DFT results

Task: estimate the r2SCAN result for AgPtCl2F4 (C2/m).
Answer: net magnetic moment μ 0.12 μB per atom

Q: What does r2SCAN+U give for Co2P2O7 (No. 15)?
A: The net magnetic moment μ is 0.00 μB per atom.